The band of the Si-O stretch of OH bonded to Si (3 modes per cell) at the reacting site before the step O-H* + Si(nPr)(OMe)3 → O-Si(nPr)(OMe)2* + MeOH on a-SiO2 surface at a coverage of 4.1 OH/nm² (in-plane cell area of 1.5 nm²) was studied in PBEsol (remark: not checked against measurements; one small patch, and a learned potential made the glass; less sure, as it couples to atoms that were held; rough, from few k-points), where its infrared intensity (per cell, summed over both in-plane directions) equals 490 km/mol.